Computed values

Task: estimate the DFT (r2SCAN) result for hexagonal SrAlGe [P63/mmc, hexagonal].
Answer: density 4.07 g/cm³, energy above competing phases -5 meV/atom, cohesive energy 3.65 eV/atom and states at Fermi level 0.44 per eV per atom

Task: estimate the r2SCAN+rVV10 result for tetragonal mercuric chromate [I41/amd, tetragonal].
Answer: density 6.58 g/cm³, energy above competing phases 49 meV/atom and cohesive energy 3.95 eV/atom
As measured, HgCrO4 (monoclinic) has a density of 6.06 g/cm³ (298 K).

Q: What does DFT (r2SCAN) give for orthorhombic AgMoO2(AsO4) [Pna21, orthorhombic]?
A: The density is 5.04 g/cm³, the energy above competing phases is 0 meV/atom and the cohesive energy is 4.63 eV/atom.

Task: estimate the rev-vdW-DF2 result for trigonal K3H2 [P-3m1, trigonal].
Answer: density 1.31 g/cm³, energy above competing phases 51 meV/atom and states at Fermi level 0.17 per eV per atom

Task: estimate the r2SCAN+rVV10 result for trigonal RbAgCrO4 [P3m1, trigonal].
Answer: density 4.71 g/cm³, energy above competing phases 43 meV/atom and cohesive energy 4.39 eV/atom

Task: estimate the r2SCAN+rVV10 result for Y2P [R-3m].
Answer: density 4.21 g/cm³, energy above competing phases 67 meV/atom, cohesive energy 5.27 eV/atom and states at Fermi level 0.80 per eV per atom

Q: What does r2SCAN+rVV10 give for CsHg2 [Imma]?
A: The density is 8.23 g/cm³, the energy above competing phases is -20 meV/atom, the cohesive energy is 1.04 eV/atom and the states at Fermi level is 0.62 per eV per atom.

Task: estimate the r2SCAN+D3 result for paraguanajuatite (bismuth selenide).
Answer: density 7.48 g/cm³ and energy above competing phases -73 meV/atom
Experimentally, Bi2Se3 (R-3m) has a density of 7500 kg/m³.